Computed values

r²SCAN+rVV10 gives Rb2TlRhBr6 in Fm-3m, no. 225 an average net Bader charge per Rb atom of 0.89 e, an average net Bader charge per Tl atom of 0.73 e, an average net Bader charge per Rh atom of 0.70 e and an average net Bader charge per Br atom of -0.53 e.
DFT (r2SCAN) predicts that Dy3NS3 in Pnma, no. 62 has an average net Bader charge per Dy atom of 1.96 e, an average net Bader charge per N atom of -1.76 e and an average net Bader charge per S atom of -1.37 e.